Crystal, Space group, System, Theory, Remark, Result
Sr3SSe2, P-3m1, "V_S (q = 0), 24-atom cell", hybrid DFT (HSE06), -, calculated maximum bandgap in the neighbourhood of the Fermi energy 2.078 eV; calculated highest occupied to lowest unoccupied eigenvalue gap 0.738 eV
Y4N3, Pm-3m, "O_N, 1 in 24", DFT (r2SCAN), doubtful, density of electronic states g(E) within roughly 0.4 eV on either side of the Fermi level 0.347 states/eV per atom
Ti2Sn3S4Se6, Cm, "nanosheet, 1 layer", vdW-DF-cx, -, ΔHf -0.69 eV per atom
Sr9In3O2, P-3m1, -, DFT (r2SCAN), -, cell parameter a 7.484 Å; lattice parameter c 9.161 Å
Sr3Pd4Sb4, Immm, "V_Pd (q = 0) (3-fold site), 33-atom cell, from the pure elements", MACE-MPA-0 (machine-learned potential), -, energy of formation 1.11 eV
CaSc4Pd5, -, "thin (110)-oriented layer, about 9 Å thick (on the ordered crystal's own axes), with La for the outermost Ca", hybrid DFT (HSE06), -, work function 3.29 eV
ZrTiMoIr, F-43m, -, DFT (r2SCAN), -, density of electronic states g(E) within roughly 0.4 eV on either side of the Fermi level 0.727 states/eV per atom
(110)-oriented MoCo2Al surface, P4/mmm, 5.7 Å film, PET-OMat-S (machine-learned potential), -, surface energy per unit area 2.55 J m-2
Ca3NTe, R-3m, -, DFT (PBEsol), -, density of electronic states g(E) within roughly 0.4 eV on either side of the Fermi level 0.424 states/eV per atom
PdAs2, Pa-3, -, hybrid DFT (HSE06), -, density of electronic states g(E) within roughly 0.4 eV on either side of the Fermi level 0.147 states/eV per atom
(11-20)-oriented TlSbTeO6 surface, P312, 5.3 Å film, HISS, -, EA 3.72 eV
KFeCl4, P21/c, "(001) surface, 14.6 Å film", DFT (PBEsol), -, max. atomic spin moment ms 3.693 μB
Mo5RuAl2, P-4m2, -, DFT (PBEsol), -, density of electronic states g(E) within roughly 0.4 eV on either side of the Fermi level 0.568 states/eV per atom
ordered CaGa0.5Al0.5, Cmcm, "Ga_Al (q = 0), 32-atom cell, from the pure elements", DFT (r2SCAN), -, energy of formation -0.20 eV
Y5InGa2, I4/mcm, "V_Y (q = 0) (4-fold site), 32-atom cell", hybrid DFT (HSE06), -, density of electronic states g(E) within roughly 0.4 eV on either side of the Fermi level 0.563 states/eV per atom
Ga2BP3, P3m1, "V_P (q = 0) (next to 1 B), 24-atom cell, from the pure elements", WC, doubtful: it includes the strain energy of another functional's geometry, energy of formation 2.81 eV